First-principles data

A (010) slab of monoclinic Rb2HOBr in P2_1/m (film thickness 6.6 Å) was studied in DFT-LDA, where its ionization potential equals 4.63 eV. Within GGA-PBEsol, a (11-20) slab of trigonal ordered In0.75Al0.25As in P3m1 (film thickness 10.5 Å) is found to have an ionization potential of 5.10 eV. Within GGA-PBEsol, a (100) slab of monoclinic titanium tungsten oxide TiWO3 in C2/m (film thickness 5.2 Å) is found to have a calculated VBM–CBM gap of 0.00 eV. Within GGA-PBEsol, the (100) surface of LaCu2InGe in P4/nmm (4.3 Å film) is found to have an electron work function of 4.03 eV. La2In2Zn2TeSe5 in Pm was studied in HSE, where its calculated VBM–CBM gap equals 1.63 eV. hexagonal hafnium molybdenum arsenide HfMoAs in P-62m was studied in SOGGA (remark: doubtful: it includes the strain energy of another functional's geometry), where its heat of formation equals -0.76 eV/atom. Within HSE, the point defect Mo(Ta) in tetragonal ScGe2TaO8 in I-4 (1-in-4 replacement) is found to have a ΔE_sub of 4.54 eV. The point defect Hg(Zn) in orthorhombic intermetallic Pd7Au3Zn2 in Fmmm (1-in-6 replacement) was studied in r2SCAN+SOC, where its average DOS within approximately ±0.4 eV of the Fermi level equals 0.671 states/eV per atom. Within vdW-DF3-opt2, a (100) slab of monoclinic CaBiS2Br in C2/m (film thickness 13.2 Å) is found to have an EA of 4.50 eV. The neutral point defect O(i) in orthorhombic LaTaN2O in Pmc2_1 (supercell of 40 atoms) was studied in HSE, where its calculated widest band gap in the vicinity of the Fermi level equals 1.966 eV and its calculated HOMO-LUMO gap equals 1.966 eV. In experiments on undoped LaTaN2O (perovskite), the optical gap is 2.0 eV (powder, 298 K, diffuse reflectance onset). A 2D form of monoclinic RhClI2 in C2/m (number of layers: 1) was studied in HSE12s (remark: doubtful), where its harmonic average of the effective mass of holes over crystal directions equals 1.418 m₀. The neutral point defect Ti(Ge) in tetragonal titanium vanadium germanide TiVGe in I4/mmm (30-atom cell, chemical potentials of the pure elements) was studied in SevenNet-l3i5 (machine-learned potential), where its E_f equals 2.83 eV. The point defect Ca(Rb) in triclinic RbICl in P-1 (1-in-10 replacement) was studied in GGA-PBEsol, where its total spin moment per cell equals 1 μ_B and its maximum spin magnetic moment on a single atom equals 0.400 μ_B. Hf substituting for V in VSe in Cmcm (1 in 16) was studied in HSE, where its calculated widest band gap in the vicinity of the Fermi level equals 1.177 eV, its calculated HOMO-LUMO gap equals 0.654 eV, its total spin moment per cell equals 1 μ_B and its maximum spin magnetic moment on a single atom equals 2.599 μ_B. Within WC, the neutral point defect Al(Ti) in orthorhombic intermetallic TiMoAuAl in Pmmm (32-atom cell, chemical potentials of the pure elements) (remark: doubtful: it includes the strain energy of another functional's geometry) is found to have an E_f of 0.40 eV. Within r²SCAN, tetragonal barium chromium nickel arsenide BaCrNiAs2 in I-4m2 (remark: doubtful) is found to have an average DOS within approximately ±0.4 eV of the Fermi level of 0.392 states/eV per atom, a DOS spin polarization near EF of 82.82 % and a maximum spin magnetic moment on a single atom of 2.874 μ_B. A neutral Co vacancy in Co3Cu3S8 in R-3m (28-atom cell) was studied in GGA-PBEsol, where its average DOS within approximately ±0.4 eV of the Fermi level equals 0.543 states/eV per atom. The (100) surface of Sr2IrCuO6 in I4/m (10.6 Å film) was studied in r²SCAN (remark: not the ground state; doubtful), where its average DOS within approximately ±0.2 eV of the Fermi level equals 0.300 states/eV per atom and its DOS spin polarization near EF equals 29.28 %. Within GGA-PBEsol, the neutral point defect V(S) (next to 1 Cu, 1 Ga and 2 Mn) in triclinic copper manganese gallium sulfide CuMnGaS3 in P1 (supercell of 36 atoms) is found to have a calculated widest band gap in the vicinity of the Fermi level of 0.543 eV and a calculated HOMO-LUMO gap of 0.543 eV. rhombohedral magnesium iron phosphide Mg2Fe3P in R-3m was studied in PBEsol+DMFT (remark: not the ground state), where its maximum dynamically screened moment of a d shell in the paramagnetic state equals 1.341 μ_B and its max. d-shell μ_inst equals 2.081 μ_B. Within r²SCAN, the point defect Ag(Pd) in tetragonal intermetallic PdCuZn2 in P4/mmm (1-in-8 replacement) is found to have a ΔE_sub of 1.31 eV. The point defect Cl(Te) (next to 6 Te) in tetragonal lead telluride PbTe3 in P4/nmm (1-in-24 replacement) was studied in PET-MAD-S 1.6 (machine-learned potential), where its ΔE_sub equals -0.84 eV. BaAu2GaAl in I-4m2 was studied in GGA-PBEsol, where its atomic volume equals 22.4 Å³/atom. Ni substituting for Cu in Sr2CuCrO3S in P4/nmm (25% Ni) was studied in r²SCAN (remark: doubtful: the run may have ended in a false, metastable or unconverged electronic or spin state), where its calculated widest band gap in the vicinity of the Fermi level equals 0.767 eV and its calculated HOMO-LUMO gap equals 0.000 eV. Within r²SCAN, Mg substituting for Cu in LiLa2CuO2S2 in P-4m2 (1 in 4) is found to have a ΔE_sub of 0.43 eV. A (010) slab of orthorhombic ordered CdSe0.2Te0.8 in Imm2 (film thickness 11.3 Å) was studied in HSE, where its ionization potential equals 5.78 eV. Within r²SCAN, the neutral point defect V(Te) (site 2 of 2) in rhombohedral La4AsTe3 in R-3m (supercell of 32 atoms) is found to have an average DOS within approximately ±0.4 eV of the Fermi level of 0.592 states/eV per atom. The point defect Sb(Te) (site 2 of 2) in orthorhombic ordered BaSe0.25Te0.75 in Pmmm (1-in-12 replacement) was studied in GGA-PBEsol, where its total spin moment per cell equals 1 μ_B and its maximum spin magnetic moment on a single atom equals 0.466 μ_B. monoclinic ordered Mg0.4Cd0.4Hg0.2S0.2Se0.8 in Pm was studied in GGA-PBEsol, where its harmonic average of the effective mass of holes over crystal directions equals 0.230 m₀, its maximum phonon frequency at Γ (simulation cell) equals 315.3 cm⁻¹, its median photon energy hν for optical transitions equals 4.847 eV and its mixing enthalpy with respect to R3m Mg2Cd3SSe4 and R3m Mg2Hg3SSe4 equals 1.439 meV per atom. A (010) slab of orthorhombic intermetallic Ag5Al in Cmmm (film thickness 6.0 Å) was studied in SOGGA, where its surface energy γ equals 1.25 J/m^2. Within vdW-DF, the neutral point defect N(i) in triclinic intermetallic TaW in P-1 (W-rich environment, 32 atoms per supercell) (remark: doubtful: it includes the strain energy of another functional's geometry) is found to have an E_f of -1.47 eV. Within MACE-MPA-0 (machine-learned potential), tetragonal intermetallic MnFePtNi3 in P4mm is found to have a bulk elastic modulus of 171 GPa.